When S1 Se1 Zn2 (space group P3m1, trigonal) (+3% biaxial strain in the (0001) plane, other dimensions held) is calculated with r²SCAN, the calculated Eg (direct) is 1.915 eV.
When Ba3SeTe2 (space group P-6m2) is calculated with GW (G₀W₀@PBE), the calculated Eg (direct) is 3.125 eV.